Calculated properties

We ran DFT (PBEsol) on MnCo₂Al₂Ga₂ (space group P4/mmm) (SL with (m, n) = (2, 2)) and found that its cell volume per atom is 12.9 Å3/atom.